Calculated properties

Task: estimate the ωB97M-V/SMD//B3LYP-D4 with no outer waters result for the aqueous conversion of [Zr(NH2O)(OH)(H2O)5]²⁺ (distorted dodecahedral, singlet, ligand bound by 1 O on N and 1 amine N) to [Zr(NH2OH)(OH)2(H2O)4]²⁺ (pentagonal bipyramidal, singlet, ligand bound by 1 O on N, protonated at amine N) (balanced by liquid water; ligand, in any protonation state: hydroxylamine) (remark: not checked against measurements).
Answer: standard Gibbs energy change (ΔG°, 25 °C) 4.4 kJ mol⁻¹

Task: estimate the ωB97M-V/SMD//B3LYP-D4 with no outer waters result for the aqueous conversion of [WO2(HPO4)(H2PO4)(OH)(H2O)]²⁻ (distorted octahedral, singlet, ligand bound by 2 phosphoryl O, protonated at phosphoryl O ×3) to [WO2(HPO4)2]²⁻ (octahedral, singlet, ligand bound by 4 phosphoryl O, protonated at phosphoryl O ×2) (balanced by liquid water; ligand, in any protonation state: phosphate) (remark: not checked against measurements).
Answer: standard Gibbs energy change (ΔG°, 25 °C) 0.7 kJ mol⁻¹

Task: estimate the r2SCAN-D4/SMD//B3LYP-D4 with no outer waters result for the aqueous conversion of [Fe(C6H4N3)(H2O)5]⁺ (octahedral, quintet, ligand bound by 1 ring N) to [Fe(C6H5N3)(OH)(H2O)4]⁺ (octahedral, quintet, ligand bound by 1 ring N, protonated at ring N) (balanced by liquid water; ligand, in any protonation state: benzotriazole) (remark: not checked against measurements).
Answer: standard Gibbs energy change (ΔG°, 25 °C) 14.4 kJ mol⁻¹

Task: estimate the r2SCAN-D4/SMD//B3LYP-D4 with no outer waters result for the aqueous conversion of [Cu(C5H7O2)(OH)(H2O)2] (square pyramidal, doublet, ligand bound by 2 carbonyl O) to [Cu(C5H7O2)(OH)(H2O)] (square planar, doublet, ligand bound by 2 carbonyl O) (balanced by liquid water; ligand, in any protonation state: acetylacetonate) (remark: not checked against measurements).
Answer: standard Gibbs energy change (ΔG°, 25 °C) -4.2 kJ mol⁻¹